compound	symmetry	case	method	remark	result
Ni2Al3	P-3m1	O at a vacancy of Ni near Ni on Al's site, replacing one 2d Al atom	PBEsol + defect scattering theory	not checked against measurements; another form has nearly the same energy	residual resistivity in the dilute limit (averaged over directions) 35.5 μΩ cm per at.%
isolated slab of 6 cation layers cleaved from bulk Fm-3m fluorite CeO2 parallel to (100)	-	clean slab with optimized in-plane lattice vectors, areas as cleaved	HSE06 on r²SCAN+rVV10 geometries	not checked against measurements	surface energy (mean of both faces) 1.34 J/m²; energy relative to the bulk cubic (fluorite, Fm-3m) phase 411.7 meV per cation; magnitude of the difference between its faces' vacuum levels 0.00 eV
fluorinated (-111)-oriented slab of monoclinic HfO2 with 18.3 × 10¹⁴ fluorine atoms per cm²	-	reaction HfBr3* + F* + HBr(g) → HfBr4* + HF(g) at a top Hf atom (originally bonded to 6 F; already out on the surface, 6.3 Å from its lattice site), restructured surface, 1.31 nm² supercell	RPBE//r²SCAN+rVV10	not checked against measurements; a state may be metastable; the surface has many rebuilt forms, and lower ones may exist; the surface is metastable, as it has a lower form	reaction energy of the ligand's uptake 0.67 eV
low quartz (SiO2)	-	pair made of a potassium interstitial and a substitutional germanium impurity at the silicon site (K(i)–Ge(Si)), charge 0, spin 1/2, about C1 symmetry, nucleus: K with 8 O at 2.43 to 2.88 Å, part of the defect, 3.09 Å from the atom with the most spin	hybrid DFT (HSE06)	this charge is never the stable one	quadrupole coupling eQVzz/h of ³⁹K -4.78 MHz; field-gradient asymmetry η 0.70; net spin on the atom (in its Voronoi cell) 0.001 electrons
Langmuir–Hinshelwood step CH3CH2OH* + O* → CH3CH2O* + OH* on the (0001) surface of Ru precovered with 9.8 O per nm²	-	periodic surface cell of 1.02 square nanometres	r²SCAN+rVV10//rev-vdW-DF2	the same calculation in rev-vdW-DF2 missed its lab check on clean surfaces' barriers	reverse activation barrier from the separately adsorbed products 0.19 eV; energy of the transition state less that on the clean surface, both relative to the gas 0.43 eV
substitutional fluorine impurity (F_O) in an amorphous oxide of Ga and Zn in the atomic ratio 1:2	-	-	hybrid DFT (HSE06)	a learned potential made the glass; not checked against measurements	standard deviation over sites of the reaction energy of filling the O vacancy (from ½F2, charge 0 when empty and +1 when filled, Fermi level at the conduction band minimum) 0.38 eV; standard deviation over sites of the reaction energy of filling the O vacancy (from ½F2, charge +2 when empty and +1 when filled, Fermi level at the conduction band minimum) 0.43 eV
H-saturated 4H-SiC(000-1) (one H on each topmost C) after 1.0 HCl/nm² of adsorption	-	in-plane supercell area: 0.98 nm2	r²SCAN+rVV10	a rebuilt layer, which a real surface needn't reach; on the hexagonally stacked one of this polytype's two terraces	mean Bader charge before the modification (surface C bonded to 1 H of the added atoms) -2.89 e; mean Bader charge after the modification (surface C bonded to 1 H of the added atoms) -2.15 e; mean length of the intact back bonds to Si before the modification (surface C bonded to 1 H of the added atoms) 1.884 Å; mean length of the intact back bonds to Si after the modification (surface C bonded to 1 H of the added atoms) 1.867 Å
a Ga dangling bond (backed by three N) with added NH2 near the interface of HfO2 on GaN(0001)	-	0.7 Å into the GaN from interface 1, the Ga face, (0001), of GaN against HfO2	DFT (r2SCAN)	one site in one model; the site was built around H, so may be tight; a lower structure may be missing; its depth differs with its charge; not checked against measurements	binding energy (positive if bound) relative to a free NH2 radical (charge +1 before and after) 1.80 eV
H-covered Si(110)	-	gain peak (mostly the Si-H stretch of SiH bonded to Ge and two Si) in the infrared difference spectrum (after less before, reacting groups only, field normal to the surface, 20 cm-1 line width) of the step H* + H* → H2(g) (at two bonded surface atoms (Ge-H and Ge-H)), 1.3 nm² cell	r²SCAN+rVV10	not checked against measurements; the product may have lower forms	infrared intensity gained (per cell, as that of one line of the same height) 10 km/mol
amorphous Al2O3 with 7.2 OH per nm²	-	band of the O-H stretch of hydrogen-bonded OH bonded to two Al (the higher in wavenumber of 2 such; one mode per cell) at the reacting site before the step O-H* + HfCl4 → O-HfCl3* + HCl, 1.1 nm² cell	rev-vdW-DF2	one small patch, and a learned potential made the glass; other bonds also changed, which the equation doesn't show	mean length of the stretching bonds 0.990 Å
zinc-blende GaAs	F-43m	pair made of a vacancy on the gallium sublattice and a substitutional sulfur impurity at the arsenic site (VGa–SAs), charge 0, spin 1, about Cs symmetry, nucleus: S with 3 Ga at 2.37 Å, part of the defect, 4.01 Å from the atom with the most spin	PBEsol on HSE06 geometries	the ground state is unsure	quadrupole coupling eQVzz/h of ³³S 18.5 MHz; net spin on the atom (in its Voronoi cell) 0.015 electrons
hexagonal GaN	-	pair made of a substitutional zinc impurity at the gallium site and a substitutional silicon impurity at the gallium site (ZnGa–SiGa), charge 0, C1 symmetry, atom: the defect's Si, with 4 N as neighbours	DFT (r2SCAN)	-	single-atom (Einstein) wavenumber (stiffest axis, with all other atoms held) 567 cm-1; single-atom (Einstein) wavenumber (middle axis, with all other atoms held) 530 cm-1; single-atom (Einstein) wavenumber (softest axis, with all other atoms held) 521 cm-1
(0001) surface of β-Si3N4 bearing 6.0 OH and 6.0 NH per square nanometer	-	band of the N-H stretch of weakly hydrogen-bonded NH bonded to two Si (one mode per cell) at the reacting site after the step O-H* + HfCl4 → O-HfCl3* + HCl, slab model with a cell area of 1.5 nm²	r²SCAN+rVV10	such values missed their lab check in r2SCAN+rVV10; the product may have lower forms; rough for a hydrogen-bonded group	anharmonic wavenumber (Morse estimate) 3315 cm-1
face-centered cubic Pt	-	rhenium–vacancy pair (VPt–RePt), in the most stable geometry along its diffusion pathway	RPBE	the same calculation in PBEsol missed its lab check	lowest principal value of the elastic dipole (positive if it expands the crystal) -12.5 eV; middle principal value of the elastic dipole (positive if it expands the crystal) -11.6 eV; highest principal value of the elastic dipole (positive if it expands the crystal) -11.6 eV
added Co atom in a-SiCN:H (H content 21 at.%)	-	+1 charge state, average over supercells	DFT (r2SCAN)	the glass is a bond-switching model	Bader charge of Co (at the transition state of migration) 0.54 e; net spin moment (at the transition state of migration) 1 μB; distance from Co to its nearest atom (at the transition state of migration) 1.70 Å; strain energy of the glass (at the transition state of migration) 1.33 eV
tetragonal Ru2Al3	I4/mmm	vacancy-mediated migration of nickel, Al-site species + V_Al pair, chemical-potential range cut off by elemental precipitation or spontaneous vacancies, stability against other compounds not imposed	optB86b-vdW on r²SCAN geometries	the same calculation in r2SCAN missed its lab check; an upper bound; diffusion in real samples may be far faster	activation energy of diffusion with equilibrium vacancies (Ru-rich) 2.61 eV; activation energy of diffusion with equilibrium vacancies (Al-rich) 3.72 eV